## CsBiS2 [R3m, No. 160], on the lattice of RbBiS2
DFT (PBEsol) results
hole effective mass (harmonic mean over directions): 1.105 m₀
Voigt–Reuss–Hill shear modulus: 23.42 GPa
Hill-averaged Young's modulus: 61.20 GPa
elastic tensor component C11: 75.21 GPa
elastic tensor component C12: 37.10 GPa

## ordered Hf0.5Zr0.5IrCoIn [P-4m2, No. 115]
DFT-LDA results
bulk modulus B_0: 203 GPa

## YTi3N4 [P63/mmc, No. 194]
r2SCAN+SOC results
formation energy per atom: -1.86 eV per atom

## Al4B3N6P [R3m, No. 160]
PET-OMat-S (machine-learned potential) results
Voigt–Reuss–Hill shear modulus: 90.25 GPa
Hill-averaged Young's modulus: 236.1 GPa
elastic tensor component C11: 310.7 GPa
elastic tensor component C12: 186.6 GPa
elastic tensor component C13: 76.64 GPa
elastic tensor component C33: 560.4 GPa

## monoclinic benzene (C6H6) [P21/c], -1.5% biaxial strain in the (001) plane
mTASK results
remark: doubtful
conduction-band effective mass: 2.32 m₀

## Cs3Rb2CuBiSb [R3m], at 2 GPa
DFT (PBEsol) results
volume per atom: 37.2 Å³/atom

## YBiO2Se [Cmcm, No. 63]
HSE06 hybrid DFT results
calculated band gap: 2.27 eV

## Y2IrCo3 [R-3m, No. 166]
PET-OMat-S (machine-learned potential) results
remark: without LO-TO splitting
highest phonon wavenumber at q = 0 (without LO–TO splitting): 236 cm^-1

## WSnS4 [Cm, No. 8], on the lattice of WSnSe4
r2SCAN+rVV10 results
calculated band gap: 0.00 eV

## MgSc2SnO6 [R3, No. 146]
DFT (PBEsol) results
remark: without LO-TO splitting
highest phonon wavenumber at q = 0 (without LO–TO splitting): 632 cm^-1

## ordered LiMg0.5Hg0.5F3 [P4/mmm, No. 123]
HSE06@PBE results
calculated smallest direct gap: 5.635 eV

## Al5MoRh4 [P4/mmm, No. 123]
DFT-LDA results
average DOS within approximately ±0.2 eV of the Fermi level: 0.517 states/eV per atom
largest on-site spin moment: 0.000 μB

## C4H4N6S5 [P21/c, No. 14]
r2SCAN+D4 results
remark: doubtful: it includes the strain energy of another functional's geometry
formation energy per atom: 0.10 eV per atom

## Cu2RhAl3 [P4/mmm, No. 123]
DFT (PBEsol) results
remark: without LO-TO splitting
highest phonon wavenumber at q = 0 (without LO–TO splitting): 352 cm^-1

## ordered Hf0.5Ti0.5Fe2 [P-3m1, No. 164]
PBEsol+DMFT results
largest long-lived d-shell local moment in the paramagnetic state: 0.884 μB
maximum instantaneous local moment of a d shell: 2.012 μB
m*/m_band: 2.031

## AlB2 [P6/mmm], +3% uniaxial strain along [11-20], other dimensions held
r2SCAN meta-GGA results
average DOS within approximately ±0.2 eV of the Fermi level: 0.116 states/eV per atom
strain energy: 13.68 meV atom⁻¹
uniaxial tensile stress (negative in compression): 16.77 GPa